Simulation summary

Formula; System; Functional; Remark; Result
thermal ALD of CoSi2 on Co/Si-terminated CoSi2(110) using CoCl2(tmeda) followed by SiH2Cl2; doses: 10 Pa for 2 s then 100 Pa for 10 s, with 5 s purges, tmeda: tetramethylethylenediamine; a mean-field microkinetic model on r2SCAN+rVV10//rev-vdW-DF2 (worse than guessing on published processes); "this model missed its lab check; growth from the precursor alone may be false; the model has no sink for the precursor's carbon, so any that stays limits growth; some by-products' volatility is assumed; saturation is unsure, as dense layers rebuild the surface; self-limited growth, with solid C favoured"; "net Co growth per cycle (400 °C) 4.3 atoms/nm²; net Si growth per cycle (400 °C) 8.5 atoms/nm²"
CoSi grown by thermal ALD on Co/Si-terminated CoSi(100) with a Co(Cp)2 → Si2Cl6 → H2 cycle; doses: 10 Pa for 2 s then 100 Pa for 10 s then 100 Pa for 10 s, with 5 s purges; a mean-field microkinetic model on optB88-vdW//rev-vdW-DF2 (worse than guessing on published processes); "this model missed its lab check; growth from the precursor alone may be false; the model has no sink for the precursor's carbon, so any that stays limits growth; some by-products' volatility is assumed; no growth of CoSi, with solid C favoured; that may be false, as this functional puts deposition too far uphill"; "net Co growth per cycle (100 °C) 0.00 atoms/nm²; net Si growth per cycle (100 °C) 0.00 atoms/nm²"
thermal ALD of cobalt films on the Co(0001) substrate by sequential exposures to [Co(acac)2] and Si2H6; doses: 10 Pa for 2 s then 100 Pa for 10 s, with 5 s purges, acac: acetylacetonate; a mean-field microkinetic model on r2SCAN+rVV10//rev-vdW-DF2 (worse than guessing on published processes); "this model missed its lab check; the model has no sink for the precursor's carbon, so any that stays limits growth; the precursor may be bound too weakly, as this method favours another spin; saturation is unsure, as dense layers rebuild the surface; no growth of Co, with solid C favoured; that may be false, as this functional puts deposition too far uphill"; "net Co growth per cycle (100 °C) 0.00 atoms/nm²; net Co growth per cycle (300 °C) 0.00 atoms/nm²; net Co growth per cycle (400 °C) 0.00 atoms/nm²"